Calculated properties

| Formula | Case | Theory | d(Si–In) at the defect (64-atom host supercell, 1 k-point) [angstrom] |
|---|---|---|---|
| Si-I | In_Si–Si_i complex, q = +1, C3v | RPBE at r2SCAN's lattice | 2.543 |